Simulation summary

compound; space group; case; functional; remark; highest zone-center phonon [cm-1]
SrZn2Y; Fm-3m; -; PET-OMat-S (machine-learned potential); without LO-TO splitting; 142
Sr2SnPbSi; Pm; +2.4% biaxial strain in the (010) plane; DFT-HSE06; without LO-TO splitting; 274
γ′-Ni4N; -; -; DFT-r2SCAN; without LO-TO splitting; 553
CoBiS; Pmn21; -; SevenNet-l3i5 (machine-learned potential); without LO-TO splitting; 283
YCo2Ag; P4/mmm; -; MACE-MPA-0 (machine-learned potential); without LO-TO splitting; 201
Na2WOCl5; I4mm; -; DFT-r2SCAN; without LO-TO splitting; 979
LiScSn2O6; R3; -; SevenNet-0+D3(BJ) (machine-learned potential); without LO-TO splitting; 667
Ge2Sn3; R3m; -; DFT (LDA); without LO-TO splitting; 232
InGa5ScSb7; R3m; -; DFT-PBEsol; without LO-TO splitting; 247
LuNi4Ga; F-43m; -; HSE12s; without LO-TO splitting; 347
CsK4CuO2S; P4/mmm; -; DFT-HSE06; without LO-TO splitting; 632
ZrTaSeTe3; P3m1; +1% biaxial strain in the (0001) plane; rVV10; without LO-TO splitting; 234